* Rh2As in Fm-3m: DFT (r2SCAN) transport spin polarization (negative if minority spins dominate) 0.00 %, smallest principal plasma frequency 6.34 eV, ħω_p (largest principal component) 6.34 eV, ρλ figure of merit 10.3 10⁻¹⁶ Ω m², (ρλ)_min (best transport axis) 10.3 10⁻¹⁶ Ω m², worst-axis ρλ product 10.3 10⁻¹⁶ Ω m²
* Mo3Pd4 in R-3, no. 148: DFT (r2SCAN) transport spin polarization (negative if minority spins dominate) 0.00 %, smallest principal plasma frequency 2.70 eV, ħω_p (largest principal component) 2.81 eV, ρλ figure of merit 14.8 10⁻¹⁶ Ω m², (ρλ)_min (best transport axis) 14.1 10⁻¹⁶ Ω m², worst-axis ρλ product 15.1 10⁻¹⁶ Ω m²